Relaxed structures from a DFT study of CH3 on Te's site in free-standing monolayer 2H-MoTe2

They can include metastable forms and reference structures, such as a clean host or a free molecule. Learned potentials proposed many of the starting structures, and made any amorphous part.

A slab (CH3Mo36Te71, net moment 1 μB), relaxed in r2SCAN+rVV10:
111
Lattice="21.2375 0 0 -10.6187 18.3922 0 0 0 20" pbc="T T F"
Te 0.062 1.995 7.88
Te 3.555 2.039 8.124
Te 1.801 5.112 8.103
Te -8.825 17.349 8.121
Te -5.288 17.358 8.146
Te 8.859 17.391 8.137
Te 7.081 2.04 8.174
Te 10.609 2.044 8.184
Te 14.14 2.051 8.169
Te 17.727 2.113 8.216
Te -1.852 5.082 8.179
Te 5.316 5.112 8.164
Te 8.842 5.113 8.191
Te 12.368 5.113 8.199
Te 15.882 5.13 8.159
Te -0.012 8.14 8.165
Te -3.563 8.192 8.164
Te 3.539 8.17 8.187
Te 7.075 8.182 8.195
Te 10.607 8.184 8.193
Te 14.142 8.189 8.199
Te -5.317 11.247 8.182
Te -1.77 11.223 8.195
Te 1.77 11.226 8.19
Te 5.311 11.244 8.192
Te 8.842 11.249 8.195
Te 12.379 11.249 8.192
Te -7.074 14.301 8.171
Te -3.531 14.296 8.182
Te 0.006 14.297 8.183
Te 3.546 14.306 8.19
Te 7.086 14.323 8.192
Te 10.615 14.31 8.163
Te -1.761 17.364 8.181
Te 1.777 17.374 8.197
Te 5.315 17.389 8.162
Mo 17.72 0.008 9.939
Mo 0.05 0.127 9.866
Mo -1.471 2.926 9.908
Mo 1.674 2.979 9.869
Mo 5.292 3.07 9.95
H 0.077 4.065 9.857
Mo 0.003 6.075 9.934
Mo 12.382 15.333 9.949
Mo -7.07 18.385 9.918
Mo 10.613 0.005 9.98
Mo 14.181 0.018 9.976
Mo 8.837 3.064 9.979
Mo 12.374 3.054 9.984
Mo 15.858 3.123 9.971
Mo 3.53 6.096 9.958
Mo 7.064 6.13 9.98
Mo 10.6 6.142 9.989
Mo 14.142 6.139 9.986
Mo 17.603 6.174 9.969
Mo -5.308 9.214 9.984
Mo -1.776 9.156 9.973
Mo 1.752 9.165 9.973
Mo 5.302 9.197 9.987
Mo 8.843 9.205 9.991
Mo 12.37 9.21 9.989
Mo -7.081 12.272 9.979
Mo -3.547 12.255 9.98
Mo 0.003 12.253 9.98
Mo 3.542 12.256 9.985
Mo 7.077 12.275 9.987
Mo 10.612 12.285 9.98
Mo -5.308 15.335 9.963
Mo -1.764 15.32 9.977
Mo 1.772 15.32 9.981
Mo 5.314 15.356 9.975
Mo 8.881 15.369 9.959
Mo -3.547 18.385 9.963
C 0.22 1.892 11.089
H -0.729 2.458 11.519
Te 3.471 2.038 11.703
Te 17.774 2.098 11.668
Te -1.811 5.048 11.697
Te 1.759 5.01 11.745
Te -8.872 17.423 11.701
Te 8.933 17.479 11.711
Te 7.049 2.038 11.756
Te 10.603 2.042 11.779
Te 14.154 2.048 11.786
Te 5.292 5.091 11.764
Te 8.832 5.107 11.777
Te 12.371 5.109 11.775
Te 15.898 5.123 11.795
Te -0.009 8.102 11.755
Te 3.523 8.141 11.761
Te -3.552 8.18 11.789
Te 7.069 8.174 11.78
Te 10.608 8.183 11.788
Te 14.148 8.189 11.775
Te -1.769 11.216 11.762
Te 1.766 11.216 11.769
Te 5.309 11.245 11.782
Te -5.317 11.252 11.781
Te 8.847 11.258 11.78
Te 12.381 11.261 11.776
Te -7.088 14.33 11.758
Te -3.544 14.307 11.765
Te 0.002 14.298 11.776
Te 3.552 14.313 11.771
Te 10.623 14.34 11.766
Te 7.103 14.35 11.759
Te -5.329 17.381 11.75
Te -1.778 17.368 11.767
Te 1.782 17.376 11.763
Te 5.349 17.406 11.764
H 0.553 1.717 12.12

A slab (CH3Mo36Te71, charge +1), relaxed in HSE06:
111
Lattice="21.0747 0 0 -10.5374 18.2512 0 0 0 20" pbc="T T F"
Te 0 2.039 7.909
Te 10.537 2.031 8.049
Te 5.271 5.071 8.042
Te 15.804 5.071 8.042
Te 0 8.105 8.039
Te 10.537 8.113 8.049
Te -5.273 11.151 8.049
Te 5.274 11.151 8.049
Te 0 14.192 8.046
Te 10.537 14.196 8.037
Te -5.267 17.234 8.033
Te 5.267 17.234 8.033
Te -8.801 17.257 8.048
Te 8.801 17.257 8.048
Te 3.499 2.035 8.051
Te 7.018 2.032 8.057
Te 14.057 2.032 8.057
Te 17.576 2.035 8.051
Te -1.76 5.039 8.066
Te 1.76 5.039 8.066
Te 8.782 5.073 8.055
Te 12.293 5.073 8.055
Te -3.514 8.102 8.056
Te 3.515 8.102 8.056
Te 7.028 8.111 8.056
Te 14.047 8.111 8.056
Te -1.758 11.146 8.053
Te 1.758 11.146 8.053
Te 8.783 11.154 8.053
Te 12.291 11.154 8.053
Te -7.034 14.2 8.051
Te -3.515 14.192 8.051
Te 3.516 14.192 8.051
Te 7.034 14.2 8.051
Te -1.757 17.238 8.051
Te 1.757 17.238 8.051
Mo 3.514 0.002 9.819
Mo 10.537 0.006 9.837
Mo 17.561 0.002 9.819
Mo 0 0.138 9.809
Mo -1.664 2.962 9.824
Mo 1.664 2.961 9.825
Mo 8.782 3.044 9.84
Mo 12.293 3.043 9.84
Mo 5.252 3.058 9.841
Mo 15.822 3.058 9.841
Mo 0 6.074 9.829
Mo 3.524 6.065 9.843
Mo 7.018 6.078 9.843
Mo 10.537 6.09 9.843
Mo 14.057 6.078 9.843
Mo 17.552 6.065 9.843
Mo -5.27 9.125 9.841
Mo -1.749 9.109 9.838
Mo 1.75 9.109 9.838
Mo 5.27 9.125 9.841
Mo 8.786 9.125 9.842
Mo 12.289 9.125 9.842
Mo -7.027 12.17 9.839
Mo -3.519 12.161 9.838
Mo 0 12.164 9.837
Mo 3.519 12.161 9.838
Mo 7.028 12.17 9.839
Mo 10.537 12.179 9.839
Mo -5.276 15.219 9.833
Mo -1.755 15.206 9.836
Mo 1.756 15.206 9.836
Mo 5.276 15.219 9.833
Mo 8.804 15.222 9.832
Mo 12.272 15.221 9.831
Mo -3.525 18.247 9.835
Mo 3.525 18.247 9.835
C 0 1.901 11.142
H -0.875 2.588 11.482
H 0.877 2.585 11.483
Te 3.498 2.011 11.606
Te 7.019 2.027 11.62
Te 10.538 2.028 11.629
Te 14.056 2.027 11.62
Te 17.577 2.011 11.606
Te -1.746 5.045 11.6
Te 1.747 5.045 11.6
Te 5.272 5.069 11.644
Te 8.782 5.07 11.629
Te 12.293 5.07 11.629
Te 15.803 5.069 11.644
Te -3.512 8.106 11.625
Te 0 8.099 11.631
Te 3.512 8.106 11.626
Te 7.027 8.112 11.628
Te 10.537 8.114 11.636
Te 14.048 8.112 11.629
Te -1.757 11.147 11.622
Te 1.757 11.147 11.622
Te -5.273 11.155 11.629
Te 5.273 11.155 11.629
Te 8.784 11.158 11.627
Te 12.291 11.158 11.627
Te -7.037 14.209 11.618
Te -3.518 14.195 11.62
Te 0 14.193 11.626
Te 3.518 14.195 11.62
Te 7.037 14.209 11.618
Te 10.538 14.204 11.632
Te -5.279 17.238 11.625
Te -1.759 17.237 11.621
Te 1.76 17.237 11.621
Te 5.279 17.238 11.625
Te -8.809 17.28 11.596
Te 8.809 17.28 11.596
H -0.001 1.353 12.091

A slab (CH3Mo36Te71, net moment 1 μB), relaxed in HSE06:
111
Lattice="21.0747 0 0 -10.5374 18.2512 0 0 0 20" pbc="T T F"
Te 0 2.1 7.885
Te 3.473 2.036 8.148
Te 17.602 2.036 8.147
Te -1.793 5.129 8.093
Te 1.793 5.129 8.092
Te 0 8.139 8.141
Te 7.003 2.03 8.198
Te 10.538 2.031 8.197
Te 14.073 2.03 8.198
Te 5.274 5.071 8.164
Te 8.782 5.064 8.198
Te 12.294 5.064 8.198
Te 15.801 5.071 8.165
Te -3.52 8.133 8.172
Te 3.52 8.133 8.172
Te 7.026 8.106 8.194
Te 10.538 8.102 8.194
Te 14.049 8.106 8.194
Te 8.775 11.139 8.203
Te 12.3 11.139 8.203
Te -5.267 11.153 8.182
Te -1.756 11.168 8.184
Te 1.757 11.168 8.184
Te 5.267 11.153 8.181
Te -7.023 14.179 8.169
Te -3.522 14.204 8.201
Te 0 14.208 8.185
Te 3.523 14.204 8.201
Te 7.024 14.179 8.168
Te 10.538 14.151 8.155
Te -8.849 17.223 8.217
Te -5.288 17.239 8.162
Te -1.761 17.246 8.194
Te 1.762 17.246 8.193
Te 5.289 17.239 8.162
Te 8.849 17.223 8.218
H 0 4.144 9.801
Mo 3.496 0.013 9.935
Mo 17.58 0.014 9.935
Mo 0.001 0.341 9.906
Mo -1.608 3.05 9.865
Mo 1.608 3.051 9.865
Mo -3.516 6.088 9.942
Mo 0 6.096 9.906
Mo 3.516 6.088 9.942
Mo 10.538 0.008 9.981
Mo 8.771 3.039 9.983
Mo 12.304 3.039 9.983
Mo 5.209 3.059 9.955
Mo 15.867 3.059 9.955
Mo 7.011 6.073 9.975
Mo 10.538 6.08 9.987
Mo 14.064 6.073 9.976
Mo -5.264 9.13 9.974
Mo -1.746 9.121 9.956
Mo 1.746 9.121 9.956
Mo 5.265 9.13 9.973
Mo 8.782 9.107 9.984
Mo 12.294 9.107 9.984
Mo -7.004 12.164 9.978
Mo -3.518 12.161 9.975
Mo 0 12.179 9.972
Mo 3.519 12.16 9.975
Mo 7.004 12.164 9.978
Mo 10.537 12.157 9.98
Mo 8.8 15.113 9.964
Mo 12.274 15.114 9.964
Mo -5.298 15.228 9.97
Mo -1.753 15.216 9.977
Mo 1.753 15.217 9.977
Mo 5.299 15.228 9.97
Mo -3.542 18.243 9.97
Mo 3.543 18.243 9.97
C 0 2.272 11.095
H 0 1.174 11.527
Te 6.971 2.031 11.744
Te 14.104 2.031 11.744
Te 3.367 2.052 11.697
Te 17.708 2.052 11.697
Te -1.745 5.055 11.713
Te 1.746 5.055 11.713
Te -3.501 8.105 11.745
Te 0 8.09 11.737
Te 3.501 8.105 11.744
Te -3.528 14.207 11.749
Te 3.529 14.207 11.748
Te -8.858 17.267 11.655
Te 8.859 17.266 11.655
Te 10.538 2.03 11.77
Te 5.242 5.064 11.754
Te 8.771 5.064 11.768
Te 12.304 5.064 11.768
Te 15.833 5.064 11.754
Te 7.015 8.102 11.764
Te 10.538 8.104 11.777
Te 14.06 8.102 11.764
Te -5.263 11.149 11.771
Te -1.752 11.15 11.752
Te 1.753 11.149 11.752
Te 5.263 11.149 11.771
Te 8.773 11.145 11.76
Te 12.302 11.145 11.76
Te -7.029 14.193 11.774
Te 0 14.202 11.766
Te 7.029 14.192 11.774
Te 10.538 14.167 11.786
Te -1.771 17.247 11.76
Te 1.772 17.247 11.76
Te -5.318 17.258 11.755
Te 5.318 17.258 11.755
H 0 2.666 12.115

A slab (CH3Mo36Te71, charge -1), relaxed in r2SCAN+rVV10:
111
Lattice="21.2375 0 0 -10.6187 18.3922 0 0 0 20" pbc="T T F"
Te 0.009 1.984 7.695
Te 7.09 2.041 7.976
Te 10.621 2.039 7.984
Te 14.152 2.043 7.973
Te -1.798 5.034 8.032
Te 1.795 5.038 8.021
Te 5.326 5.118 7.976
Te 8.854 5.106 8.003
Te 12.386 5.106 8.003
Te 15.912 5.122 7.973
Te 0.002 8.129 7.983
Te -3.536 8.163 7.99
Te 3.539 8.159 7.995
Te 7.082 8.179 8.008
Te 10.621 8.18 7.996
Te 14.161 8.181 8.009
Te -5.307 11.24 7.994
Te -1.767 11.222 8.004
Te 1.773 11.223 8.002
Te 5.313 11.239 7.995
Te 8.853 11.25 8.003
Te 12.39 11.25 8.003
Te -7.08 14.319 8.004
Te -3.537 14.303 7.994
Te 0.004 14.298 7.987
Te 3.545 14.304 7.994
Te 7.088 14.321 8.004
Te 10.622 14.314 7.973
Te -8.853 17.39 7.987
Te -5.306 17.381 7.968
Te -1.77 17.369 7.998
Te 1.778 17.37 7.999
Te 5.316 17.384 7.968
Te 8.863 17.394 7.986
Te 3.497 2.1 8.057
Te 17.751 2.108 8.061
Mo 0.009 0.19 9.749
Mo 7.065 0.004 9.782
Mo 10.621 0.006 9.784
Mo 14.182 0.008 9.781
Mo -1.455 2.909 9.758
Mo 1.479 2.921 9.756
Mo 8.857 3.046 9.786
Mo 12.385 3.044 9.786
Mo 5.38 3.108 9.782
Mo 15.856 3.115 9.781
Mo 0.003 6.094 9.771
Mo 3.602 6.128 9.793
Mo 7.081 6.126 9.792
Mo 10.62 6.138 9.792
Mo 14.159 6.126 9.791
Mo 17.628 6.141 9.792
Mo -5.291 9.204 9.793
Mo -1.759 9.164 9.787
Mo 1.762 9.168 9.787
Mo 5.299 9.201 9.793
Mo 8.86 9.204 9.794
Mo 12.382 9.205 9.794
Mo -7.071 12.268 9.791
Mo -3.543 12.259 9.789
Mo 0.004 12.26 9.786
Mo 3.548 12.258 9.788
Mo 7.077 12.268 9.791
Mo 10.621 12.289 9.791
Mo -1.762 15.318 9.784
Mo 1.77 15.318 9.784
Mo 8.887 15.334 9.783
Mo 12.36 15.332 9.783
Mo -5.3 15.353 9.783
Mo 5.307 15.354 9.782
Mo -7.065 18.381 9.766
Mo 7.073 18.385 9.766
C 0.009 1.748 11.291
Te 3.504 2.078 11.5
Te 17.742 2.087 11.498
H -0.878 2.452 11.502
H 0.897 2.451 11.5
Te -1.767 5.031 11.536
Te 1.763 5.035 11.546
Te -8.877 17.425 11.537
Te 8.888 17.43 11.536
Te 7.088 2.037 11.592
Te 10.621 2.037 11.586
Te 14.155 2.039 11.593
Te 5.328 5.111 11.606
Te 8.855 5.101 11.578
Te 12.386 5.1 11.577
Te 15.91 5.115 11.606
Te 0.002 8.117 11.579
Te -3.53 8.164 11.594
Te 3.533 8.16 11.589
Te 7.081 8.178 11.579
Te 10.621 8.177 11.591
Te 14.162 8.179 11.577
Te -5.305 11.244 11.588
Te -1.764 11.222 11.571
Te 1.77 11.223 11.573
Te 5.311 11.243 11.588
Te 8.852 11.253 11.582
Te 12.391 11.254 11.582
Te -7.082 14.33 11.568
Te -3.539 14.309 11.576
Te 0.004 14.3 11.582
Te 3.547 14.309 11.576
Te 7.09 14.332 11.567
Te 10.622 14.324 11.6
Te -5.318 17.388 11.586
Te -1.773 17.37 11.569
Te 1.782 17.372 11.567
Te 5.328 17.391 11.585
H 0.008 1.307 12.305

A slab (CH3Mo36Te71, charge -1), relaxed in r2SCAN+rVV10:
111
Lattice="21.2375 0 0 -10.6187 18.3922 0 0 0 20" pbc="T T F"
Te 0.049 2.011 7.668
Te 1.792 5.118 7.794
Te 7.099 2.037 7.868
Te 10.631 2.041 7.889
Te 14.173 2.043 7.894
Te 3.548 2.059 7.86
Te 5.323 5.117 7.854
Te 8.862 5.107 7.893
Te 12.401 5.101 7.913
Te 15.929 5.107 7.892
Te -3.537 8.161 7.895
Te -0.009 8.159 7.869
Te 3.542 8.172 7.881
Te 7.089 8.182 7.882
Te 10.631 8.175 7.894
Te 14.17 8.173 7.918
Te -5.309 11.244 7.901
Te -1.773 11.236 7.903
Te 1.769 11.241 7.883
Te 5.311 11.242 7.882
Te 8.857 11.247 7.901
Te 12.397 11.245 7.908
Te -7.089 14.323 7.915
Te -3.545 14.31 7.902
Te 0.001 14.307 7.888
Te 3.545 14.313 7.896
Te 7.081 14.317 7.898
Te 10.629 14.308 7.879
Te -8.894 17.404 7.935
Te -5.317 17.374 7.874
Te -1.768 17.369 7.896
Te 1.782 17.377 7.907
Te 5.323 17.392 7.884
Te 8.875 17.398 7.934
Te 17.803 2.108 8.022
Te -1.779 5.023 7.957
Mo 1.657 3.094 9.518
Mo 5.34 3.088 9.643
Mo 0.056 6.108 9.642
Mo 3.536 6.099 9.647
Mo 3.548 0.01 9.668
Mo 7.066 0.002 9.676
Mo 10.618 0.006 9.688
Mo 14.183 0.005 9.697
Mo -0.041 0.212 9.719
Mo -1.395 2.918 9.729
Mo 12.392 3.043 9.697
Mo 8.854 3.054 9.679
Mo 15.878 3.105 9.708
Mo 7.077 6.136 9.669
Mo 10.623 6.136 9.69
Mo 14.174 6.121 9.704
Mo 17.64 6.144 9.705
Mo -5.288 9.207 9.7
Mo -1.763 9.176 9.683
Mo 1.76 9.189 9.666
Mo 5.313 9.196 9.673
Mo 8.857 9.194 9.685
Mo 12.387 9.199 9.698
Mo -7.071 12.269 9.7
Mo -3.545 12.266 9.694
Mo 0.007 12.266 9.683
Mo 3.544 12.257 9.679
Mo 7.071 12.262 9.683
Mo 10.625 12.28 9.694
Mo -1.765 15.324 9.688
Mo 1.767 15.322 9.686
Mo 8.877 15.299 9.688
Mo 12.354 15.322 9.704
Mo -5.309 15.353 9.693
Mo 5.309 15.353 9.688
Mo 7.074 18.364 9.702
C -0.178 1.647 11.445
Te 3.476 2.102 11.374
Te 17.781 2.084 11.427
Te -1.731 5.069 11.438
Te 3.529 8.142 11.446
Te -8.885 17.433 11.449
Te 7.065 2.048 11.466
Te 10.613 2.041 11.487
Te 14.161 2.037 11.51
H -0.552 2.727 11.457
Te 1.744 5.029 11.451
Te 5.304 5.107 11.454
Te 8.842 5.106 11.467
Te 12.388 5.101 11.483
Te 15.928 5.111 11.523
Te 0.013 8.13 11.458
Te -3.523 8.174 11.498
Te 7.076 8.171 11.47
Te 10.619 8.174 11.489
Te 14.168 8.178 11.484
Te -5.304 11.247 11.496
Te -1.761 11.231 11.471
Te 1.772 11.225 11.468
Te 5.306 11.231 11.475
Te 8.847 11.242 11.474
Te 12.391 11.246 11.487
Te -7.083 14.327 11.484
Te -3.541 14.315 11.483
Te 0.002 14.302 11.483
Te 3.543 14.304 11.473
Te 7.077 14.308 11.473
Te 10.618 14.306 11.512
Te -5.324 17.399 11.485
Te -1.779 17.376 11.473
Te 1.774 17.371 11.475
Te 5.317 17.379 11.508
Te 8.856 17.361 11.458
H 0.854 1.841 11.743
H -0.703 1.261 12.332

A slab (CH3Mo36Te71, charge -1), relaxed in r2SCAN+rVV10:
111
Lattice="21.2375 0 0 -10.6187 18.3922 0 0 0 20" pbc="T T F"
Te 0.105 1.982 7.852
Te 3.595 2.014 8.102
Te 1.8 5.092 8.112
Te -3.561 8.204 8.145
Te -8.805 17.341 8.122
Te -5.263 17.343 8.136
Te 8.87 17.397 8.129
Te 7.101 2.027 8.169
Te 10.62 2.034 8.178
Te 14.147 2.049 8.158
Te -1.886 5.08 8.205
Te 5.316 5.098 8.163
Te 8.844 5.104 8.188
Te 12.364 5.103 8.201
Te 15.866 5.138 8.152
Te -0.009 8.123 8.165
Te 3.536 8.157 8.19
Te 7.074 8.175 8.197
Te 10.61 8.18 8.19
Te 14.148 8.192 8.203
Te -5.307 11.249 8.176
Te -1.758 11.216 8.196
Te 1.779 11.22 8.19
Te 5.316 11.24 8.193
Te 8.846 11.248 8.194
Te 12.385 11.25 8.189
Te -7.058 14.296 8.162
Te -3.512 14.29 8.175
Te 0.024 14.291 8.18
Te 3.561 14.305 8.191
Te 7.096 14.328 8.198
Te 10.625 14.312 8.16
Te -1.741 17.353 8.174
Te 1.799 17.372 8.202
Te 5.339 17.402 8.164
Te 17.768 2.155 8.268
Mo 17.744 0.004 9.942
Mo 0.068 0.124 9.861
Mo -1.339 2.925 9.913
Mo 1.72 2.896 9.861
Mo 5.311 3.048 9.943
H 0.106 4.119 9.871
Mo -0.021 6.072 9.937
Mo -8.834 15.321 9.943
Mo -7.034 18.375 9.908
Mo 10.623 -0.001 9.977
Mo 14.202 0.027 9.976
Mo 12.378 3.034 9.982
Mo 8.851 3.052 9.974
Mo 15.821 3.145 9.972
Mo 3.539 6.084 9.957
Mo 7.067 6.117 9.977
Mo 10.597 6.138 9.985
Mo 14.133 6.136 9.983
Mo 17.546 6.221 9.967
Mo -1.776 9.147 9.971
Mo -5.289 9.225 9.979
Mo 1.753 9.161 9.973
Mo 5.301 9.192 9.987
Mo 8.847 9.202 9.988
Mo 12.369 9.212 9.984
Mo -7.07 12.274 9.973
Mo -3.537 12.256 9.974
Mo 0.016 12.251 9.978
Mo 3.551 12.254 9.985
Mo 7.083 12.273 9.987
Mo 10.617 12.286 9.976
Mo -5.29 15.324 9.955
Mo -1.746 15.313 9.971
Mo 1.786 15.313 9.98
Mo 5.323 15.363 9.976
Mo 8.898 15.377 9.957
Mo -3.525 18.368 9.956
C 0.283 1.863 11.108
H -0.69 2.444 11.519
Te 17.811 2.141 11.625
Te 3.506 2.011 11.706
Te 7.068 2.023 11.748
Te 1.762 4.976 11.725
Te -1.854 5.05 11.671
Te -8.849 17.417 11.686
Te -5.306 17.366 11.743
Te 8.955 17.486 11.713
Te 10.612 2.032 11.778
Te 14.158 2.048 11.797
Te 5.295 5.074 11.758
Te 8.835 5.097 11.772
Te 12.367 5.099 11.767
Te 15.879 5.134 11.799
Te -0.009 8.088 11.756
Te 3.521 8.128 11.758
Te -3.552 8.195 11.801
Te 7.071 8.165 11.773
Te 10.612 8.179 11.783
Te 14.154 8.193 11.762
Te -1.76 11.211 11.753
Te 1.773 11.211 11.769
Te 5.315 11.24 11.781
Te -5.308 11.257 11.775
Te 8.853 11.257 11.776
Te 12.388 11.262 11.768
Te -7.071 14.326 11.753
Te -3.527 14.302 11.759
Te 0.016 14.294 11.773
Te 3.565 14.312 11.771
Te 10.637 14.342 11.76
Te 7.116 14.355 11.753
Te -1.761 17.358 11.763
Te 1.8 17.375 11.755
Te 5.37 17.417 11.766
H 0.596 1.698 12.148

A slab (CH3Mo36Te71, charge -1, net moment 2 μB), relaxed in r2SCAN+rVV10:
111
Lattice="21.2375 0 0 -10.6187 18.3922 0 0 0 20" pbc="T T F"
Te 0.068 1.994 7.874
Te 3.566 2.031 8.117
Te 14.1 2.004 8.117
Te 1.797 5.107 8.111
Te -3.545 8.265 8.114
Te -8.82 17.347 8.122
Te -5.282 17.355 8.147
Te 8.863 17.382 8.131
Te 7.085 2.036 8.174
Te 10.61 2.037 8.199
Te 17.739 2.105 8.236
Te -1.853 5.096 8.19
Te 5.318 5.106 8.175
Te 8.855 5.107 8.191
Te 12.4 5.097 8.201
Te 15.962 5.085 8.249
Te -0.017 8.148 8.186
Te 3.539 8.165 8.191
Te 7.084 8.174 8.2
Te 10.629 8.169 8.208
Te 14.172 8.175 8.198
Te 1.776 11.227 8.195
Te 5.318 11.236 8.202
Te 8.852 11.239 8.197
Te 12.391 11.24 8.192
Te -5.311 11.258 8.197
Te -1.759 11.251 8.191
Te -7.068 14.303 8.167
Te -3.528 14.305 8.179
Te 0.007 14.3 8.187
Te 3.55 14.299 8.192
Te 7.091 14.317 8.196
Te 10.622 14.302 8.169
Te -1.762 17.361 8.178
Te 1.767 17.355 8.195
Te 5.314 17.388 8.181
Mo 0.054 0.122 9.863
Mo -1.429 2.927 9.916
Mo 1.688 2.94 9.868
H 0.086 4.084 9.875
Mo -0.005 6.074 9.942
Mo -8.842 15.33 9.948
Mo -7.06 18.384 9.915
Mo 7.121 18.386 9.944
Mo 14.144 0.015 9.979
Mo 12.398 3.036 9.987
Mo 15.778 2.952 9.976
Mo 5.296 3.054 9.951
Mo 8.832 3.064 9.982
Mo 3.532 6.096 9.962
Mo 7.081 6.122 9.984
Mo 10.62 6.114 9.992
Mo 14.147 6.141 9.989
Mo -3.531 6.342 9.974
Mo -5.286 9.213 9.986
Mo -1.796 9.205 9.978
Mo 1.762 9.171 9.979
Mo 5.307 9.184 9.991
Mo 8.853 9.196 9.994
Mo 12.404 9.204 9.991
Mo -7.085 12.283 9.98
Mo -3.531 12.277 9.982
Mo 0.011 12.262 9.984
Mo 3.546 12.254 9.989
Mo 7.09 12.269 9.99
Mo 10.623 12.27 9.982
Mo -5.304 15.332 9.963
Mo -1.766 15.326 9.979
Mo 1.773 15.311 9.984
Mo 5.315 15.341 9.978
Mo 8.885 15.364 9.959
Mo -3.539 18.382 9.964
Mo -0.01 18.377 9.983
C 0.234 1.88 11.088
H -0.728 2.463 11.513
Te 3.478 2.027 11.708
Te 17.785 2.092 11.658
Te 1.758 4.997 11.74
Te -1.82 5.062 11.695
Te 15.975 5.08 11.712
Te -0.017 8.113 11.747
Te -8.866 17.423 11.696
Te -5.325 17.379 11.748
Te 8.944 17.471 11.716
Te 7.052 2.033 11.76
Te 10.604 2.035 11.77
Te 14.112 2.001 11.845
Te 5.296 5.084 11.759
Te 8.846 5.1 11.783
Te 12.403 5.093 11.78
Te 3.524 8.135 11.767
Te 7.079 8.165 11.782
Te 10.631 8.168 11.779
Te 14.177 8.175 11.781
Te -3.537 8.254 11.846
Te -1.76 11.246 11.773
Te 1.772 11.218 11.774
Te 5.317 11.237 11.781
Te 8.858 11.249 11.783
Te -5.313 11.265 11.771
Te 12.392 11.252 11.779
Te -7.083 14.333 11.763
Te -3.542 14.317 11.771
Te 0.002 14.302 11.778
Te 3.556 14.307 11.776
Te 7.11 14.346 11.76
Te 10.631 14.334 11.76
Te -1.78 17.366 11.774
Te 1.771 17.358 11.77
Te 5.345 17.404 11.752
H 0.551 1.711 12.126

A slab (CH3Mo36Te71, charge -1, net moment 2 μB), relaxed in HSE06:
111
Lattice="21.0747 0 0 -10.5374 18.2512 0 0 0 20" pbc="T T F"
Te 0.07 1.982 7.882
Te 3.541 2.011 8.11
Te 13.978 1.984 8.106
Te 1.778 5.065 8.117
Te -3.522 8.21 8.104
Te -8.754 17.217 8.124
Te -5.242 17.22 8.143
Te 8.791 17.253 8.131
Te 7.026 2.02 8.171
Te 10.521 2.022 8.194
Te 17.599 2.09 8.248
Te 15.833 5.047 8.25
Te -1.838 5.057 8.203
Te 5.274 5.068 8.169
Te 8.781 5.068 8.183
Te 12.297 5.058 8.195
Te -0.019 8.09 8.18
Te 3.507 8.102 8.189
Te 7.025 8.112 8.194
Te 10.543 8.108 8.202
Te 14.058 8.115 8.193
Te 1.759 11.142 8.191
Te -5.276 11.175 8.191
Te -1.748 11.167 8.188
Te 5.274 11.151 8.195
Te 8.779 11.154 8.19
Te 12.29 11.157 8.186
Te -7.019 14.195 8.163
Te -3.504 14.195 8.175
Te 0.003 14.19 8.182
Te 3.517 14.189 8.187
Te 7.032 14.21 8.194
Te 10.538 14.195 8.164
Te -1.752 17.227 8.172
Te 1.749 17.22 8.192
Te 5.267 17.253 8.178
Mo 0.052 0.119 9.86
Mo -1.409 2.899 9.918
Mo 1.689 2.91 9.861
Mo 5.251 3.033 9.94
H 0.095 4.056 9.876
Mo -0.006 6.042 9.938
Mo -8.779 15.211 9.938
Mo 8.818 15.246 9.949
Mo -7.001 18.244 9.906
Mo 7.058 18.238 9.939
Mo 14.03 0.013 9.969
Mo 15.63 2.924 9.967
Mo 8.758 3.043 9.969
Mo 12.294 3.012 9.975
Mo 3.509 6.049 9.952
Mo 7.022 6.076 9.97
Mo 10.531 6.066 9.979
Mo 14.027 6.098 9.977
Mo -3.514 6.311 9.965
Mo -5.252 9.148 9.974
Mo -1.781 9.137 9.969
Mo 1.743 9.104 9.969
Mo 5.263 9.116 9.979
Mo 8.78 9.128 9.98
Mo 12.304 9.138 9.978
Mo -7.036 12.191 9.968
Mo -3.509 12.183 9.971
Mo 0.008 12.171 9.973
Mo 3.516 12.16 9.977
Mo 7.032 12.173 9.977
Mo 10.535 12.178 9.969
Mo -5.266 15.214 9.952
Mo -1.756 15.208 9.967
Mo 1.755 15.19 9.973
Mo 5.264 15.223 9.967
Mo -3.514 18.238 9.953
Mo -0.016 18.236 9.971
C 0.242 1.864 11.078
H -0.723 2.454 11.505
Te 17.636 2.077 11.637
Te 3.458 2.007 11.697
Te 6.994 2.017 11.739
Te -1.812 5.03 11.671
Te 1.746 4.959 11.719
Te 5.255 5.046 11.742
Te 15.843 5.043 11.692
Te -0.018 8.06 11.736
Te 3.494 8.074 11.748
Te -7.033 14.224 11.744
Te 7.051 14.236 11.738
Te 10.546 14.223 11.743
Te -5.283 17.243 11.731
Te -8.798 17.289 11.679
Te 5.294 17.267 11.738
Te 8.87 17.334 11.701
Te 10.515 2.02 11.75
Te 13.987 1.981 11.836
Te 8.772 5.062 11.764
Te 12.299 5.054 11.76
Te 7.021 8.104 11.761
Te 10.545 8.107 11.757
Te 14.062 8.116 11.761
Te -3.515 8.202 11.835
Te 1.756 11.134 11.756
Te -5.278 11.182 11.752
Te -1.75 11.163 11.754
Te 5.274 11.152 11.762
Te 8.785 11.163 11.763
Te 12.291 11.169 11.759
Te -3.518 14.207 11.753
Te -0.002 14.193 11.761
Te 3.523 14.196 11.759
Te -1.769 17.233 11.756
Te 1.751 17.222 11.751
H 0.55 1.707 12.118
